crystal & space group & functional & largest local spin moment inside an atomic sphere, neglecting the 4f moments of neodymium [μ_B] & energy of the most stable non-altermagnetic spin configuration with respect to the most stable altermagnetic one [meV per magnetic atom] \\
\hline
NdYbS$_3$ & No. 63 & r2SCAN meta-GGA & 0.72 & -17 \\